First-principles data

We ran r2SCAN+rVV10 on the etch step (*Ge)SiH(OH)2 → *GeH + Si(OH)2(g) (Si(OH)2 leaving) on Ge(111) with a monolayer of H (one on each outermost Ge atom) (1.25 nm² cell) and found that its length of the new Ge-H bond in the product is 1.54 Å. When an O atom (bonded to 2 Ga at 1.96 to 2.09 Å, 1 Zn at 1.98 Å and 1 In at 2.08 Å; 2.5 Å from the defect's centre; 3.4 Å into the amorphous InGaZnO4 from the interface) at an O vacancy with 2 N in place of 2 O beside it (charge 0; 2.6 Å into the amorphous InGaZnO4 from the interface) in a stack of a-SiO₂/a-InGaZnO₄ stack (model 2) is calculated with HSE06 (remark: one small model of the interface; includes a wider rearrangement of the stack; atoms move off their sites), the intrinsic-atomic-orbital (IAO) charge of O (ground state) is -0.90 e. When a recoiling F atom in AlF3 (α-AlF3 structure, bonded to 2 Al, 176-atom cell at 0 K, kicked along [-0.74 -0.26 1 0.58], 97° from pointing at a bonded neighbour, on a line that passes 0.1 Å from the F atom 2.9 Å ahead, one trajectory after a recoil of 24.8 eV) is calculated with r2SCAN molecular dynamics, the kinetic energy of the struck atom (at 339.97 fs) is 0.06 eV. We ran ωB97M-V/SMD//B3LYP-D4 on aqueous-phase scission of the zirconium–oxygen bond in Zr(OH)₃-OZr(OH)₃ (a molecular model for ZrO₂) by the F⁻ ion (6 further explicit waters, etchant at 1 mol/L, a path on which the metal first binds the new group) (remark: this method missed its lab check; the change with temperature is unreliable; the metal has fewer neighbors than in many solids, so may react far more easily than its film; the metal may hold too few waters; ωB97M-V's barriers on metals are below measured ones; forms with a further bridge, which can be much lower, were left out) and found that its Gibbs energy barrier at 80 °C (largest rise from the reactants or any minimum reached first) is 55.4 kJ/mol and its log10 of the Eyring rate per bond in s⁻¹ (80 °C, 1 mol/L of etchant) is 4.7.